When Ni3Pd [No. 59] (non-spin-polarized) is calculated with rVV10 (remark: doubtful: it includes the strain energy of another functional's geometry), the energy with respect to the ferromagnetically initialized state is 66.18 meV per Ni atom. We ran GFN1-xTB (tight binding) on W2Mo2S7Se [Pm] (-3% uniaxial strain along [010]) (remark: doubtful) and found that its electron band mass is 0.96 m_0.